Computed values

According to PBE0-D3(BJ), the gas-phase reaction SiH3(OEt) → SiH2 + EtOH (remark: not checked against measurements; the saddle lies below the separated products) has an enthalpy of activation at 298 K (one step) of 303.2 kJ mol⁻¹ and an activation entropy ΔS‡ at T = 298 K and p = 1 bar for a single step of 4 J/(mol K).
According to ωB97M-V//PBE0-D3(BJ) in PySCF, the gas-phase reaction SiH3(NEt2) → SiH4 + EtN=CHMe (remark: not checked against measurements) has an enthalpy of activation at 298 K (one step) of 297.7 kJ mol⁻¹.
According to PBE0-D3(BJ)//ωB97X-D3(BJ), the gas-phase abstraction Ti(N(CH3)2)4 + H → Ti(CH3NCH2)(N(CH3)2)3 + H2 (remark: the same calculation in ωB97M-V missed its lab check on activation energies) has a H(TS) − H(separated reactants) at 298 K on the doublet (S = 1/2) surface of -5.3 kJ mol⁻¹.
At the CCSD(T)//PBE0-D3(BJ) level, the gas-phase reaction Al(N(CH3)2)Br2 → AlHBr2 + CH3NCH2 (remark: the same calculation in ωB97M-V missed its lab check on main-group barriers; the saddle lies below the separated products) shows an activation enthalpy at 298 K (one step) of 167.1 kJ mol⁻¹.
According to r2SCAN-D4//PBE0-D3(BJ), the gas-phase reaction Mo(iPrCp)2H2 + NH3 → Mo(iPrCp)H2(NH2) + iPrCpH (remark: not checked against measurements; the saddle lies below the separated products; the functionals disagree widely; the barrier from the reactants' complex may be much higher) has a single-step enthalpy of the transition state relative to separated reactants at 298 K of 165.8 kJ mol⁻¹.
According to ωB97M(2)//PBE0-D3(BJ), the gas-phase reaction P(NEtMe)3 → P(NHMe)(NEtMe)2 + C2H4 (remark: not checked against measurements) has an enthalpy of activation at 298 K (one step) of 272.7 kJ mol⁻¹.
At the CCSD(T)//ωB97X-D3(BJ) level, the gas-phase ligand exchange SiH2I2 + SiH2Cl2 → SiH2ClI + SiH2ClI (remark: not checked against measurements; its basis overbinds saddles with such heavy atoms, so the barrier is probably too low) shows an activation enthalpy at 298 K relative to the separated reactants on the singlet surface of 151.7 kJ mol⁻¹.
At the CCSD(T)//PBE0-D3(BJ) level, the gas-phase reaction SiH3(NiPr2) + NH3 → SiH2(NH2)(NiPr2) + H2 (remark: not checked against measurements; the barrier from the reactants' complex may be much higher) shows a single-step enthalpy of the transition state relative to separated reactants at 298 K of 159.0 kJ mol⁻¹.
At the PBE0-D3(BJ)//ωB97X-D3(BJ) level, the gas-phase insertion Pt(CH3)2(cod) + SiCl2 → Pt(SiCl2CH3)(CH3)(cod) (cod: 1,5-cyclooctadiene) (remark: the same calculation in ωB97M-V missed its lab check on activation energies) shows an activation enthalpy at 298 K relative to the separated reactants on the singlet surface of -69.6 kJ mol⁻¹.
According to RPBE//PBE0-D3(BJ), the gas-phase reaction Al(C2H5)2(dmap) → Al(CH3N(CH3)CHCH(CH3)O)(C2H5) + C2H6 (dmap: 1-dimethylamino-2-propoxide) (remark: the same calculation in ωB97M-V missed its lab check on main-group barriers) has an activation enthalpy at 298 K (one step) of 223.2 kJ mol⁻¹.
According to PBE0-D3(BJ), the gas-phase reaction Mg(NEtMe)2 + NH3 → Mg(NH2)(NEtMe) + HNEtMe (remark: not checked against measurements; the saddle lies below the separated products; the reactants first form a complex; the barrier from the reactants' complex may be much higher) has a single-step enthalpy of the transition state relative to separated reactants at 298 K of -62.8 kJ mol⁻¹ and an entropy change from separated reactants to the transition state of one step (298 K, 1 bar) of -153 J/(mol K).
At the r2SCAN-D4//ωB97X-D3(BJ) level, the gas-phase reaction Al(CH3)3 + Si(OH)2(OSiH3)2 → Al(OSi(OH)(OSiH3)2)(CH3)2 + CH4 (second reactant: a molecular model of a geminal silanol; surface modeled: silica) (remark: not checked against measurements) shows an activation enthalpy at 298 K relative to the separated reactants on the singlet surface of -43.9 kJ mol⁻¹.
At the PW6B95-D3(BJ)//ωB97X-D3(BJ) level, the gas-phase abstraction Ni(tmeda)Cl2 + H → Ni(CH3N(CH3)CH2CHN(CH3)CH3)Cl2 + H2 (tmeda: tetramethylethylenediamine) (remark: the same calculation in ωB97M-V missed its lab check on activation energies; spin-contaminated) shows a H(TS) − H(separated reactants) at 298 K on the doublet (S = 1/2) surface of 33.6 kJ mol⁻¹.
According to ωB97M(2)//PBE0-D3(BJ), the gas-phase reaction Al(acac)Cl2 → Al(CH3)Cl2 + CH3C(O)CHCO (acac: acetylacetonate) (remark: the same calculation in ωB97M-V missed its lab check on main-group barriers; the saddle lies below the separated products; a bond opens before this saddle, over an unknown barrier) has an activation enthalpy at 298 K (one step) of 285.3 kJ mol⁻¹.
At the r2SCAN-D4//ωB97X-D3(BJ) level, the gas-phase oxygen transfer Ru(C2H5)Cp(CO) + N2O → RuO(C2H5)Cp(CO) + N2 (remark: the same calculation in ωB97M-V missed its lab check on activation energies) shows an activation enthalpy at 298 K relative to the separated reactants on the singlet surface of 86.4 kJ mol⁻¹.
According to r2SCAN-D4//PBE0-D3(BJ), the gas-phase reaction ZrCl3(NiPr2) → ZrHCl3 + iPrN=CMe2 (remark: not checked against measurements; the saddle lies below the separated products) has an enthalpy of activation at 298 K (one step) of 162.8 kJ mol⁻¹.
At the PBE0-D3(BJ)//ωB97X-D3(BJ) level, the gas-phase ligand exchange Pt(MeCp)(CH3)3 + BCl3 → Pt(MeCp)(CH3)2Cl + BCl2CH3 (remark: not checked against measurements; part of the path wasn't followed, so the barrier may be higher) shows an activation enthalpy at 298 K relative to the separated reactants on the singlet surface of 62.3 kJ mol⁻¹.
At the ωB97M-V//ωB97X-D3(BJ) level, the gas-phase ligand exchange Ti(CH3)Cl3 + SiH2Cl2 → TiCl4 + SiH2ClCH3 (remark: not checked against measurements) shows an activation enthalpy at 298 K relative to the separated reactants on the singlet surface of 118.9 kJ mol⁻¹.
According to ωB97M-V//ωB97X-D3(BJ), the gas-phase oxidative addition Rh(MeCp) + H2O → RhH(MeCp)(OH) (remark: this method missed its lab check on activation energies) has an activation enthalpy at 298 K relative to the separated reactants on the singlet surface of 31.2 kJ mol⁻¹.
According to ωB97M(2)//PBE0-D3(BJ), the gas-phase reaction SiH3I → SiHI + H2 (remark: the same calculation in ωB97M-V missed its lab check on main-group barriers) has an activation enthalpy at 298 K (one step) of 255.7 kJ mol⁻¹.
At the ωB97M(2)//PBE0-D3(BJ) level, the gas-phase reaction TaI5 + HF → TaFI4 + HI (remark: not checked against measurements; the barrier from the reactants' complex may be much higher) shows a single-step enthalpy of the transition state relative to separated reactants at 298 K of 11.8 kJ mol⁻¹.
According to CCSD(T)//PBE0-D3(BJ), the gas-phase reaction PCl3 + HF → PFCl2 + HCl (remark: not checked against measurements; the barrier from the reactants' complex may be much higher) has a single-step enthalpy of the transition state relative to separated reactants at 298 K of 154.2 kJ mol⁻¹.
At the PBE0-D3(BJ) level, the gas-phase reaction TiCp(OMe)3 + SiH4 → TiCpH(OMe)2 + SiH3(OMe) (remark: not checked against measurements; the saddle lies below the separated products) shows a single-step enthalpy of the transition state relative to separated reactants at 298 K of 42.3 kJ mol⁻¹ and an entropy change from separated reactants to the transition state of one step (298 K, 1 bar) of -179 J/(mol K).
At the ωB97M-V//ωB97X-D3(BJ) level, the gas-phase reaction Si(CH3)3(N(CH3)2) + cyclo[NHSiH2NHSiH2] → Si(CH3)3(cyclo[NSiH2NHSiH2]) + HN(CH3)2 (second reactant: a molecular model of a silazane ring of two Si; surface modeled: silicon nitride) (remark: not checked against measurements; a structure keeps a stray imaginary mode) shows an activation enthalpy at 298 K relative to the separated reactants on the singlet surface of 107.4 kJ mol⁻¹.